DFT results

Calculations on Sc1 Ti3 (space group P6₃/mmc) with HSE06 hybrid DFT yield a density of states within about 0.4 eV of the Fermi level of 0.689 states/eV per atom.

With r2SCAN meta-GGA, we obtain for a two-dimensional (2D) nanosheet of N3 W2 a lattice constant a of 2.894 Å and a height between the outermost atoms of 5.137 Å.

With r2SCAN meta-GGA, we obtain for Au8 Rh1 (space group I4/mmm) a density of 18.08 g/cm³, a mean distance to the nearest neighbour of 2.848 Å, a lattice constant a of 8.648 Å, a lattice constant c of 4.122 Å and a mean distance from Au to its 12 nearest neighbours of 2.896 Å.

Calculations on Ir at the Cu position in stannite Cu₂ZnGeS₄ (site fraction 1/8) with AM05 (remark: doubtful: the moment doesn't fit the electron count, so bands are partly filled on this k-mesh) yield a calculated gap between filled and empty levels of 0.000 eV.

Calculations on Te at the P position (site 2 of 2) in Ga4 N1 P3 (space group Pmm2) (site fraction 1/12) with BEEF-vdW (remark: doubtful: it includes the strain energy of another functional's geometry) yield a substitution energy of 1.00 eV.

Calculations on an Au1 Cu1 Pt2(11-20) slab (space group P6₃/mmc) (t_film = 5.5 Å) with HSE06 hybrid DFT yield a work function of 5.31 eV.

With DFT (PBEsol), we obtain for a Ni2 Sn1 U2(100) slab (space group P4/mbm) (t_film = 13.3 Å) a surface energy of 1.84 J/m2.

Calculations on A15 Nb3Pt (space group Pm-3n) with DFT-LDA yield a density of states within about 0.4 eV of the Fermi level of 1.115 states/eV per atom.